DFT results

Task: estimate the PET-OMAD-S (machine-learned potential) result for La2Ir2Al2Ga (C2/m).
Answer: B0 100 GPa

Task: estimate the AM05 result for La2PSe (C2/c) (remark: doubtful: it includes the strain energy of another functional's geometry).
Answer: formation energy -1.9 eV atom⁻¹

Task: estimate the HSE06 hybrid DFT result for MoNi3 (P63/mmc) (remark: doubtful: it includes the strain energy of another functional's geometry).
Answer: formation energy 0.2 eV atom⁻¹

Task: estimate the r²SCAN+D3(BJ) result for S6Sn2Zr (P-31m).
Answer: formation energy -1.0 eV atom⁻¹

Q: What does r2SCAN meta-GGA give for the (10-10) surface of Sc3FeGa3Sn2 (P-62m) (6.0 Å film)?
A: The electronic density of states near the Fermi level (within about 0.2 eV) is 0.568 states/eV per atom.

Q: What does HISS give for PbS2Sn(010) (C2/m) (4.1 Å film)?
A: The theoretical energy gap is 2.4 eV.
Measurements on bulk PbS2Sn (Pnma) find an optical gap of 1.05 eV.

Q: What does OFR2 give for a Ru atom occupying a Co lattice site in CoSn2 (I4/mcm) (1 in 8)?
A: The electronic density of states near the Fermi level (within about 0.4 eV) is 0.570 states/eV per atom.

Q: What does r²SCAN-L give for AsCsF4 (C2) (remark: doubtful: it includes the strain energy of another functional's geometry)?
A: The formation energy is -2.4 eV atom⁻¹.

Q: What does DFT (PBEsol) give for a B atom occupying a C lattice site (site 3 of 5) in C5Si2Ti2W (R3m) (1 in 20)?
A: The substitution energy E_sub is 1.8 eV.

Q: What does optB88-vdW give for Pd2Zn7Zr3 (C2/m)?
A: The electronic density of states near the Fermi level (within about 0.4 eV) is 0.834 states/eV per atom.

Q: What does HISS give for I6MnRb2 (Fm-3m)?
A: The total magnetic moment per atom is 0.3 Bohr magnetons per atom.

Q: What does DFT (PBEsol) give for a Co atom occupying a Ni lattice site in CaNNi (P42/mmc) (1 in 8)?
A: The electronic density of states near the Fermi level (within about 0.4 eV) is 0.480 states/eV per atom, the spin polarization P close to the Fermi level is -1.24 % and the largest atomic spin magnetic moment is 0.510 Bohr magnetons.

Q: What does OFR2 give for CdCu2SiTe4 (Aem2) (remark: doubtful: it includes the strain energy of another functional's geometry)?
A: The formation energy is -0.1 eV atom⁻¹.

Task: estimate the HSE06 hybrid DFT result for Cl6Fr2InSc(110) (Fm-3m) (15.4 Å film).
Answer: EA 2.4 eV

Q: What does r2SCAN meta-GGA give for K2PbSn2Se4 (C2/m)?
A: The formation energy is -0.8 eV atom⁻¹.

Q: What does r2SCAN meta-GGA give for Cr3V4(010) (Cm) (4.3 Å film)?
A: The average nearest-neighbor distance is 2.266 angstrom, the vertical distance between the film's topmost and bottommost nuclei is 2.804 angstrom and the closest atom–atom distance is 2.028 angstrom.

Q: What does DFT-LDA give for TaCrAlC (P-6m2) (remark: doubtful: it includes the strain energy of another functional's geometry)?
A: The formation energy is -0.3 eV atom⁻¹.

Task: estimate the MACE-MPA-0 (machine-learned potential) result for Au substituting for Mg in MgZn3Si2O8 (Imm2) (1 in 4).
Answer: substitution energy E_sub 6.3 eV

Task: estimate the WC result for a neutral missing Lu atom in B2CLu (Pbam) (32-atom cell, from the pure elements) (remark: doubtful: it includes the strain energy of another functional's geometry).
Answer: formation energy 4.3 eV

Q: What does PET-OMAD-S (machine-learned potential) give for GePdPt(100) (P4/nmm) (5.7 Å film)?
A: The surface energy per unit area is 1.4 J/m².

Q: What does HSE06 hybrid DFT give for neutral Fe on the Mn site (4-fold site) in FeMn2S4 (Cm) (28-atom cell, from the pure elements) (remark: doubtful: it includes the strain energy of another functional's geometry)?
A: The formation energy is 0.3 eV.

Q: What does DFT (PBEsol) give for a film, in (100) orientation, of Co3Pd2Pt (about 11 Å thick (on the ordered crystal's own axes))?
A: The unit-cell edge length a is 2.645 angstrom, the cell length b is 5.306 angstrom, the average nearest-neighbor distance is 2.476 angstrom and the thickness d from the bottommost to the topmost atom is 9.307 angstrom.

Q: What does MACE-MPA-0 (machine-learned potential) give for Cd6Fe (Cmcm)?
A: The formation energy is 0.1 eV atom⁻¹.

Q: What does DFT (PBEsol) give for CdMg2O3 (C2/c)?
A: The cell volume per atom is 11 Å^3/atom.

Task: estimate the HSE03 result for C4Ta2WZr(11-20) (R3m) (6.3 Å film).
Answer: electronic density of states near the Fermi level (within about 0.2 eV) 0.346 states/eV per atom

Task: estimate the vdW-DF-cx result for a Hf atom occupying a Zr lattice site in NbV4Zr (F-43m) (1 in 4).
Answer: electronic density of states near the Fermi level (within about 0.4 eV) 1.580 states/eV per atom

Q: What does HSE06 hybrid DFT give for BCuSe2(010) (Pna21) (3.7 Å film)?
A: The EA is 3.6 eV.

Q: What does HSE03 give for Al2C3MgNb6 (Cm)?
A: The theoretical energy gap is 0.0 eV.

Task: estimate the PBEsol+D3(BJ) result for AsPSr2Zn(100) (P21/m) (14.1 Å film).
Answer: theoretical direct gap Eg,dir 0.528 eV

Q: What does optB86b-vdW give for neutral Al on the Pt site in AlPtTa (F-43m) (24-atom cell, from the pure elements) (remark: doubtful: it includes the strain energy of another functional's geometry)?
A: The formation energy is 5.0 eV.

Q: What does DFT (PBEsol) give for a neutral missing Sn atom in a sheet of PdSe4Sn (36-atom cell, from the pure elements)?
A: The formation energy is 3.5 eV.

Q: What does PBEsol+D3(BJ) give for a neutral missing Cd atom (site 1 of 4) in Cd2MgTe3 (Cm) (36-atom cell) (remark: doubtful: the moment doesn't fit the electron count, so bands are partly filled on this k-mesh)?
A: The net magnetic moment of the simulation cell (spin only) is 0.736 Bohr magnetons and the largest atomic spin magnetic moment is 0.197 Bohr magnetons.